First-principles data

Boltzmann equation in PET-MAD, on a structure that the potential relaxed and DFT didn't gives In₂SnTe (I4̄2d) (temperature: 300) a mean lattice thermal conductivity at 300 K by the Boltzmann equation in a learned potential of 5.48 W/(m K), a lattice thermal conductivity in its best direction at 300 K by the Boltzmann equation in a learned potential of 5.53 W/(m K), a lattice thermal conductivity in its worst direction at 300 K by the Boltzmann equation in a learned potential of 5.37 W/(m K), a ratio of the best direction's lattice thermal conductivity to the worst's at 300 K by the Boltzmann equation in a learned potential of 1.03, a mean lattice thermal conductivity with one isotope of each element at 300 K by the Boltzmann equation in a learned potential of 5.53 W/(m K) and a mean width of the phonons, as a share of their frequency, at 300 K by the Boltzmann equation in a learned potential of 1.38 %.
Boltzmann equation in PET-MAD, on a structure that the potential relaxed and DFT didn't gives CuIn₂S₃I (Cm) (temperature: 300) a mean lattice thermal conductivity at 300 K by the Boltzmann equation in a learned potential of 3.93 W/(m K), a lattice thermal conductivity in its best direction at 300 K by the Boltzmann equation in a learned potential of 5.65 W/(m K), a lattice thermal conductivity in its worst direction at 300 K by the Boltzmann equation in a learned potential of 2.84 W/(m K), a ratio of the best direction's lattice thermal conductivity to the worst's at 300 K by the Boltzmann equation in a learned potential of 1.99, a mean lattice thermal conductivity with one isotope of each element at 300 K by the Boltzmann equation in a learned potential of 3.94 W/(m K) and a mean width of the phonons, as a share of their frequency, at 300 K by the Boltzmann equation in a learned potential of 2.68 %.
Boltzmann equation in PET-OMat, on a structure that the potential relaxed and DFT didn't gives MgIrF₆ (R3̄) (temperature: 300) (remark: without scattering by spins) a mean lattice thermal conductivity at 300 K by the Boltzmann equation in a learned potential of 6.11 W/(m K), a lattice thermal conductivity in its best direction at 300 K by the Boltzmann equation in a learned potential of 7.64 W/(m K), a lattice thermal conductivity in its worst direction at 300 K by the Boltzmann equation in a learned potential of 5.34 W/(m K), a ratio of the best direction's lattice thermal conductivity to the worst's at 300 K by the Boltzmann equation in a learned potential of 1.43, a mean lattice thermal conductivity with one isotope of each element at 300 K by the Boltzmann equation in a learned potential of 6.12 W/(m K) and a lattice thermal conductivity along a at 300 K by the Boltzmann equation in a learned potential of 5.34 W/(m K).